Simulation summary

With transition-state theory on r²SCAN+rVV10, we obtain for one NO molecule in vitreous TiSi<sub>2</sub>O<sub>6</sub> (at one cell's bottleneck, in a ring of 3 Ti, 4 Si and 7 O atoms, centred 2.12 Å from the nearest atom of the undisturbed glass, closest contact O to O 2.47 Å) (remark: not checked against measurements; a learned potential made the glass; the search can miss sites where the gas takes an electron or reacts; may hold only below about 10^5 Pa; the top is approximate, as no saddle converged; uncertain by an order of magnitude or more; a real film may be far more permeable) a log10 of that cell's dilute-gas permeability in mol/(m s Pa) at 25 °C of -29.2.